{"formula": "CaCoRuSi2", "sg": "I-4m2", "xc": "hybrid DFT (HSE06)", "electronic density of states near the Fermi level (within about 0.4 eV) [states/eV per atom]": 0.364}
{"formula": "TaNb12Sb3", "sg": "Pmmm", "case": "neutral Sb-on-Nb antisite (site 2 of 5), 32-atom cell", "xc": "r2SCAN+SOC", "remark": "doubtful: the average over energy may be far from the value at the Fermi level itself, and can even change the other way", "electronic density of states near the Fermi level (within about 0.4 eV) [states/eV per atom]": 0.674}
{"formula": "NiAs-type PtSn", "sg": "P6_3/mmc", "case": "Co_Sn center, 1 in every 16 substituted", "xc": "MS0", "electronic density of states near the Fermi level (within about 0.4 eV) [states/eV per atom]": 0.387, "spin polarization near the Fermi level [%]": -9.54, "total spin magnetic moment of the cell [μ_B]": 2.512, "maximum spin magnetic moment on a single atom [μ_B]": 2.343}
{"formula": "MoO6Ra2Y", "sg": "Fm-3m", "case": "neutral H_i center, 30-atom cell, chemical potentials of the pure elements", "xc": "hybrid DFT (HSE06)", "remark": "doubtful: it includes the strain energy of another functional's geometry", "formation energy E_f [eV]": 2.39}
{"formula": "Ti2W2CN", "sg": "I-4m2", "xc": "vdW-DF", "electronic density of states near the Fermi level (within about 0.2 eV) [states/eV per atom]": 0.744}
{"formula": "Cd3MgSeTe3", "sg": "P3m1", "case": "(11-20) facet, 6.8-Å-thick slab", "xc": "DFT (r2SCAN)", "VBM depth below vacuum [eV]": 5.85}
{"formula": "AuNi2Zn", "sg": "I-4m2", "case": "(100) facet, 7.5-Å-thick slab", "xc": "SevenNet-l3i5 (machine-learned potential)", "specific surface energy [J/m²]": 1.56}
{"formula": "Ti8FeCo3In4", "sg": "P1", "xc": "PET-OMat-S (machine-learned potential)", "atomic volume [Å3/atom]": 16.9}